Calculated properties

compound & system & functional & remark & log10 k$_∞$ (s⁻¹), upper bound, 200 °C & log10 k$_∞$ (s⁻¹), upper bound, 300 °C & log10 k$_∞$ (s⁻¹), upper bound, 400 °C \\
\hline
gas-phase reaction TeH(OMe) → TeH + OMe & - & a collision-limit estimate on ωB97M(2)//PBE0-D3(BJ) & not checked against measurements; spin-orbit coupling is treated only roughly & -5.5 & -1.6 & 1.1 \\
gas-phase reaction Ti(MeCp)(OtBu)3 → Ti(MeCp)(OtBu)2 + OtBu & - & a collision-limit estimate on PBE0-D3(BJ) & not checked against measurements & -16.8 & -10.1 & -5.5 \\
the gas-phase reaction BMe(OMe)2 → BMe(OMe) + OMe & - & a collision-limit estimate on PBE0-D3(BJ) & not checked against measurements & -39.5 & -29.2 & -22.0 \\
gas-phase reaction [ZnCl(OtBu)]2 → 2 ZnCl(OtBu) & - & a collision-limit estimate on ωB97M(2)//PBE0-D3(BJ) & not checked against measurements & -2.8 & 1.1 & 3.8 \\
gas-phase reaction Rh(CO)3 → Rh(CO)2 + CO & - & a collision-limit estimate on PBE0-D3(BJ) & not checked against measurements & 1.8 & 4.6 & 6.5 \\
gas-phase reaction TiEtCl3 → TiCl3 + Et & - & a collision-limit estimate on CCSD(T)//PBE0-D3(BJ) & not checked against measurements & -5.0 & -0.9 & 2.1 \\
gas-phase reaction SbCl3(NH3) → SbCl3 + NH3 & - & a collision-limit estimate on PBE0-D3(BJ) & not checked against measurements & 11.8 & 12.6 & 13.1 \\
gas-phase reaction WCl2(NMe2)4 → WCl(NMe2)4 + Cl & - & a collision-limit estimate on ωB97M(2)//PBE0-D3(BJ) & not checked against measurements; the functionals disagree widely & -17.2 & -11.2 & -7.0 \\
gas-phase reaction SbCl2Br → SbCl2 + Br & - & a collision-limit estimate on ωB97M-V//PBE0-D3(BJ) & not checked against measurements & -12.4 & -7.4 & -3.9 \\
gas-phase reaction AlFCl2 → AlCl2 + F & - & a collision-limit estimate on CCSD(T)//PBE0-D3(BJ) & not checked against measurements & -53.9 & -41.6 & -32.9 \\
gas-phase reaction YCp2(NCO) → YCp2 + NCO & - & a collision-limit estimate on r²SCAN-D4//PBE0-D3(BJ) & not checked against measurements & -39.1 & -29.1 & -22.1 \\
gas-phase reaction ScCp2(NEt2) → ScCp2 + NEt2 & - & a collision-limit estimate on PBE0-D3(BJ) & not checked against measurements & -10.6 & -5.2 & -1.3 \\
gas-phase reaction Zr(NCO)4 → Zr(NCO)3 + NCO & - & a collision-limit estimate on r²SCAN-D4//PBE0-D3(BJ) & not checked against measurements & -34.7 & -25.3 & -18.6 \\
gas-phase reaction RuI4 → RuI3 + I & - & a collision-limit estimate on PBE0-D3(BJ) & not checked against measurements & 0.2 & 3.4 & 5.6 \\
gas-phase reaction In(SiMe3)Cl2 → InCl2 + SiMe3 & - & a collision-limit estimate on PBE0-D3(BJ) & not checked against measurements & -11.1 & -6.0 & -2.4 \\
gas-phase reaction [Al(NH2)3]2 → 2 Al(NH2)3 & - & a collision-limit estimate on r²SCAN-D4//PBE0-D3(BJ) & not checked against measurements; a structure keeps a stray imaginary mode & -5.1 & -0.9 & 2.0 \\
the gas-phase reaction ReCp(C2Me2)(CO)2 → ReCp(CO)2 + butyne & C2Me2: 2-butyne, butyne: 2-butyne & a collision-limit estimate on CCSD(T)//PBE0-D3(BJ) & not checked against measurements & -3.9 & 0.1 & 2.9 \\
gas-phase reaction [PbH2]2 → 2 PbH2 & - & a collision-limit estimate on ωB97M(2)//PBE0-D3(BJ) & not checked against measurements & 1.9 & 4.5 & 6.3 \\
gas-phase reaction W(CO)5(CNMe) → W(CO)5 + CNMe & CNMe: methyl isocyanide & a collision-limit estimate on ωB97M(2)//PBE0-D3(BJ) & not checked against measurements & -5.7 & -1.5 & 1.5 \\
gas-phase reaction BMe2(iPr) → BMe2 + iPr & - & a collision-limit estimate on r²SCAN-D4//PBE0-D3(BJ) & not checked against measurements & -19.9 & -12.9 & -8.0 \\
the gas-phase reaction WEtF5 → WF5 + Et & - & a collision-limit estimate on PBE0-D3(BJ) & not checked against measurements & -0.3 & 3.3 & 5.8 \\
gas-phase reaction WCl3 → WCl2 + Cl & - & a collision-limit estimate on ωB97M-V//PBE0-D3(BJ) & not checked against measurements; a ground state's spin is unsure & -30.5 & -22.2 & -16.4 \\
gas-phase reaction GeMe3(NCO) → GeMe3 + NCO & - & a collision-limit estimate on ωB97M-V//PBE0-D3(BJ) & not checked against measurements & -30.4 & -21.9 & -16.0 \\
gas-phase reaction AlMe(NH2)2 → Al(NH2)2 + Me & - & a collision-limit estimate on ωB97M(2)//PBE0-D3(BJ) & not checked against measurements & -21.5 & -14.6 & -9.7 \\
the gas-phase reaction MoO2I2 → MoO2I + I & - & a collision-limit estimate on PBE0-D3(BJ) & not checked against measurements & -13.7 & -8.3 & -4.6 \\
the gas-phase reaction Ga(NH2)(NMe2)2 → Ga(NH2)(NMe2) + NMe2 & - & a collision-limit estimate on ωB97M-V//PBE0-D3(BJ) & not checked against measurements & -14.1 & -8.1 & -3.9 \\
gas-phase reaction [Mg(NiPr2)2]2 → 2 Mg(NiPr2)2 & - & a collision-limit estimate on PBE0-D3(BJ) & not checked against measurements & 1.9 & 5.3 & 7.7 \\
gas-phase reaction Fe(CO)4(NCMe) → Fe(CO)3(NCMe) + CO & NCMe: acetonitrile & a collision-limit estimate on r²SCAN-D4//PBE0-D3(BJ) & not checked against measurements; a ground state's spin is unsure & 4.6 & 7.3 & 9.1 \\
gas-phase reaction Zr(NMe2)(OiPr)3 → Zr(OiPr)3 + NMe2 & - & a collision-limit estimate on r²SCAN-D4//PBE0-D3(BJ) & not checked against measurements & -16.0 & -9.6 & -5.1 \\
gas-phase reaction Ti(iBu)(NMe2)3 → Ti(NMe2)3 + iBu & - & a collision-limit estimate on ωB97M-V//PBE0-D3(BJ) & not checked against measurements & -7.4 & -2.5 & 0.9 \\
gas-phase reaction TaCl5(NCMe) → TaCl5 + MeCN & NCMe: acetonitrile & a collision-limit estimate on r²SCAN-D4//PBE0-D3(BJ) & not checked against measurements & 9.4 & 10.9 & 11.9 \\
gas-phase reaction Zr(MeCp)(OiPr)3 → Zr(MeCp)(OiPr)2 + OiPr & - & a collision-limit estimate on r²SCAN-D4//PBE0-D3(BJ) & not checked against measurements & -28.0 & -19.6 & -13.7 \\